Pd$_8$AsTe$_2$ (space group C2/m) by DFT-r2SCAN -> L* 76, redness (a*) 1, colour coordinate b* 5, colour coordinate C* (CIELAB) 5
Mg$_2$AuZn$_6$ (space group C2/m) by DFT-r2SCAN -> L* 86, redness (a*) 3, colour coordinate b* -2, colour coordinate C* (CIELAB) 4
RuIr$_3$Si$_2$ (space group Pmc2$_1$) by DFT-r2SCAN -> L* 78, redness (a*) 0.00, colour coordinate b* 1, colour coordinate C* (CIELAB) 1
HfZr3C2S2 (space group P3m1) by DFT-r2SCAN -> L* 73, redness (a*) 2, colour coordinate b* 7, colour coordinate C* (CIELAB) 7
CrNi (space group P4/mmm) by DFT-r2SCAN -> L* 83, redness (a*) -3, colour coordinate b* -2, colour coordinate C* (CIELAB) 4
V$_3$C$_2$ (space group R-3c) by DFT-r2SCAN -> L* 80, redness (a*) 0.00, colour coordinate b* 4, colour coordinate C* (CIELAB) 4
Sn$_4$AsSe$_3$ (space group I4/mmm) by r²SCAN+rVV10 -> L* 85, redness (a*) -3, colour coordinate b* 0.00, colour coordinate C* (CIELAB) 3
ScTi2Mo (space group P4/mmm) by DFT-r2SCAN -> L* 78, redness (a*) -2, colour coordinate b* 1, colour coordinate C* (CIELAB) 2
BaTa$_5$O$_8$ (space group P4/m) by DFT-r2SCAN -> L* 65, redness (a*) -4, colour coordinate b* 0.00, colour coordinate C* (CIELAB) 4
ZrRhSi (space group P-62m) by DFT-r2SCAN -> L* 77, redness (a*) 0.00, colour coordinate b* 2, colour coordinate C* (CIELAB) 2
SrMgIn$_4$ (space group Immm) by DFT-r2SCAN -> L* 86, redness (a*) 1, colour coordinate b* -1, colour coordinate C* (CIELAB) 1
ZrCu$_2$Zn (space group P6$_3$/mmc) by DFT-r2SCAN -> L* 74, redness (a*) -4, colour coordinate b* 0.00, colour coordinate C* (CIELAB) 4
HfZrAg$_2$Ge$_4$ (space group P4mm) by DFT-r2SCAN -> L* 81, redness (a*) 0.00, colour coordinate b* 5, colour coordinate C* (CIELAB) 5
Zr$_6$SnSb$_2$ (space group P-62m) by DFT-r2SCAN -> L* 77, redness (a*) 11, colour coordinate b* 17, colour coordinate C* (CIELAB) 20
Sc5Ru3 (space group P63/mcm) by DFT-r2SCAN -> L* 80, redness (a*) 1, colour coordinate b* -1, colour coordinate C* (CIELAB) 1
CuNiTe$_4$ (space group C2/m) by DFT-r2SCAN -> L* 87, redness (a*) 0.00, colour coordinate b* 7, colour coordinate C* (CIELAB) 7